PBEsol+D3(BJ) gives Al2As3Ga4I3 (Cm, No. 8) a calculated bandgap of 0.00 eV.
r2SCAN meta-GGA gives the (11-20) surface plane of yttrium scandium aluminum nitride (YScAlN3) (P3m1, No. 156) (9.5 Å thick film) (remark: doubtful: it includes the strain energy of another functional's geometry) a γ_surf of 2.03 J/m^2.
DFT (PBE) predicts that a freestanding sheet of FePTe3 has an EA of 4.65 eV.
DFT (PBEsol) gives a neutral Zn vacancy (V_Zn) (next to 4 S) in S2SeZn3 (P3m1, No. 156) (24 atoms per supercell) (remark: doubtful: the moment doesn't fit the electron count, so bands are partly filled on this k-mesh) a total magnetization of the cell of 0.774 μB and a max. atomic spin moment ms of 0.094 μB.
DFT-LDA predicts that intermetallic MoAl2 (Cmmm, No. 65) (remark: doubtful: it includes the strain energy of another functional's geometry) has an E_f of -0.16 eV per atom.
optB88-vdW gives intermetallic V2MnFe (P4/mmm, No. 123) a D(E) averaged from about 0.2 eV below to about 0.2 eV above EF of 0.951 states/eV per atom, an average electron speed at the Fermi level of 2.537 10⁵ m/s, a spin polarization near EF of 42.63 % and a max. atomic spin moment ms of 0.616 μB.
DFT-LDA gives a Ge dopant on an As site (Ge_As) (8-fold site) in As2P2Zn4Zr (P4/mmm, No. 123) (doped with 25% germanium) a D(E) averaged from about 0.4 eV below to about 0.4 eV above EF of 0.210 states/eV per atom.
DFT-LDA gives bcc W a bulk modulus of 352 GPa. Experimentally, it has a bulk modulus of 310.6 GPa (bcc, 298 K).
DFT (PBE) predicts that a neutral Y antisite on the Ni site (Y_Ni) (6-fold site) in CaCu5-type Ni5Y (36 atoms per supercell) has a D(E) averaged from about 0.4 eV below to about 0.4 eV above EF of 1.036 states/eV per atom, a spin polarization near EF of -22.32 %, a total magnetization of the cell of 5.948 μB and a max. atomic spin moment ms of 0.289 μB.
DFT (PBEsol) gives the (11-20) surface plane of tantalum niobium carbide (TaNbC2) (P-6m2, No. 187) (7.4 Å thick film) a mean NN distance of 2.072 Å, a slab thickness d between the centres of the outermost atoms of 5.978 Å and a closest atom–atom distance of 2.014 Å.
DFT-LDA predicts that a neutral Si vacancy (V_Si) (site 2 of 2) in C4MoSi2W (P3m1, No. 156) (32 atoms per supercell) has a D(E) averaged from about 0.4 eV below to about 0.4 eV above EF of 0.427 states/eV per atom.
r2SCAN meta-GGA gives kesterite-type Cu2S4SnZn (remark: doubtful) a calculated largest eigenvalue gap in the neighborhood of the Fermi level of 0.509 eV.